Calculated properties

Compound; System; Theory; Remark; 0/-1 trap level above the GaN valence band edge [eV]
a Ga dangling bond (backed by three N) near the interface of SiO2 on the polar faces of GaN; 0.6 Å into the GaN from interface 1, the Ga face, (0001), of GaN against SiO2; DFT (r2SCAN); "one site in one model; one charge is only metastable; the same calculation in HSE06 failed its lab check on Si and SiC"; 2.90